Calculated properties

Co5U in R-3m | r2SCAN | E_form: -0.02 eV atom⁻¹
AlScSiO5 in P-1 | r2SCAN | mass density: 3.59 g/cc | decomposition energy ΔE_d (compound minus competing phases): 49 meV/atom | cohesive energy per atom: 6.66 eV atom⁻¹
MnHg2F6 in P2_1/c | r2SCAN+U+rVV10 | mass density: 7.80 g/cc | decomposition energy ΔE_d (compound minus competing phases): 22 meV/atom
WLiSbO6 in Pbcn | DD-r2SCANH with spin-orbit coupling | calculated E_gap: 5.41 eV
InCu5Te4 in P-1 | r2SCAN+rVV10 | mass density: 6.77 g/cc | decomposition energy ΔE_d (compound minus competing phases): 27 meV/atom | cohesive energy per atom: 3.48 eV atom⁻¹ | density of states at the Fermi energy: 0.27 per eV per atom
MgSO3·5H2O in P1 | r2SCAN+rVV10 | mass density: 1.83 g/cc | decomposition energy ΔE_d (compound minus competing phases): 44 meV/atom | cohesive energy per atom: 3.86 eV atom⁻¹
Zn4O2NF in I-4 | AFQMC on cohesion (with the RPA's size correction) | E_coh (AFQMC): 3.42 eV atom⁻¹ | fraction of the cohesive energy due to electron correlation: 43 %
BeMn6Nb6Ge5 in P-62m | r2SCAN+rVV10 | shear modulus: 106 GPa | Young's modulus (Y): 260 GPa
IrOF4 in I4/m | r2SCAN | magnetization M: 0.00 μB/atom
V2KI6 in C2/m | r2SCAN+U+rVV10 | mean atomic volume: 38.1 Å³ per atom
LiMnOs3 in P2/c | r2SCAN | largest site-resolved magnetic moment: 3.70 μ_B | magnetisation μ_0M: 0.00 T | unsigned degree of spin polarisation at E_F: 0.00 % | energy change from FM to the most stable non-FM ordering: -272 meV per magnetic atom
LiNbO3-type MgGeO3 | r2SCAN | shear modulus: 119 GPa | Young's modulus (Y): 300 GPa